First-principles data

bare cubic TaN(100), distorted versus amorphous HfO2 with 6.7 OH per nm², initial uptake of tetrakis(dimethylamido)hafnium with no inhibitor, under 10 Pa of precursor; transition-state theory on rev-vdW-DF2//r²SCAN+rVV10 (no better than guessing on published processes) (remark: this method missed its lab check on sticking probabilities; first steps on ideal surfaces, not a film's selectivity; one patch of a glass that a learned potential made; this approach missed its lab check on selectivity; uptake on TaN(100) may be too high); decimal log of the ratio of uptake rates on TaN(100) and on HfO2 at 150 °C 0.0; decimal log of the ratio of uptake rates on TaN(100) and on HfO2 at 250 °C 0.0; decimal log of the ratio of uptake rates on TaN(100) and on HfO2 at 350 °C 0.2